A Si atom (bonded to 4 Si at 2.35 to 2.44 Å; 1.4 Å from the defect's centre; 0.8 Å into the Si from the interface) at an O vacancy (charge 0; 0.2 Å into the amorphous SiO2 from the interface) in a stack of SiO2 on Si(110) was studied in HSE06 ΔSCF (remark: atoms' shifts narrowly missed their lab check; one small model of the interface; the frozen core made Si's shifts 12% too large in test molecules), where its ΔEB(Si 2p) relative to the same atom in the defect-free system equals -0.75 eV.

A Si atom (bonded to 4 C at 1.81 to 1.94 Å; bonded to the added C; 3.3 Å into the 4H-SiC from the interface at the Si face (0001) of 4H-SiC) at interstitial C (charge 0; spin moment 2 μB; 4.2 Å into the 4H-SiC from the interface at the Si face (0001) of 4H-SiC) in a stack of SiO2/4H-SiC structure with polar interfaces was studied in HSE06 ΔSCF (remark: atoms' shifts narrowly missed their lab check; one small model of the interface; the mean of any spin-split line; the frozen core made Si's shifts 12% too large in test molecules), where its ΔEB(Si 2p) relative to the same atom in the defect-free system equals -0.25 eV.

Au on a lattice site complexed with the H interstitial in diamond cubic silicon in Fd-3m (charge -2, atom: Si with 3 Si at 2.32 to 2.34 Å and 1 Au at 2.40 Å, 2.4 Å from the defect) was studied in HSE06 ΔSCF on r2SCAN geometries (remark: such values missed their lab check; one k-point can split like atoms by about 0.3 eV; the frozen core may make Si's shifts 10 to 20% too large), where its ΔEB(Si 2p) relative to the perfect crystal equals -1.15 eV.